When Hf on Si's site near the interface of orthorhombic Hf0.5Zr0.5O2(100) on amorphous SiO2 (1.0 Å into the amorphous SiO2 from interface 2, at a site bonded to 5 O) is calculated with r²SCAN (remark: one site in one model; involves a charge at which the stack's own anions bond to each other; the same calculation in HSE06 missed its lab check), the transition level above valence band of orthorhombic Hf0.5Zr0.5O2 (+2/0) is 0.88 eV. We ran TASK on V_O + F near the interface of o-Hf0.5Zr0.5O2(100) on amorphous Al2O3 (z = 0.0 Å into amorphous Al2O3, with z = 0 at interface 1) (remark: one site in one model; a metastable level in HSE06; the same calculation in HSE06 missed its lab check) and found that its transition level above valence band of orthorhombic Hf0.5Zr0.5O2 (+1/0) is 4.83 eV and its transition level above valence band of orthorhombic Hf0.5Zr0.5O2 (0/-1) is 5.05 eV.